First-principles data

When a (001) thin film of CoNi2 (parent-cubic {111} orientation, with a thickness of about 12 Å) is calculated with PBEsol, the magnetic moment is 1.00 μB/atom.
We ran PBEsol on the (10-10) surface of ZrTiGe (P-62m) (12.2 Å film) and found that its WF is 3.70 eV.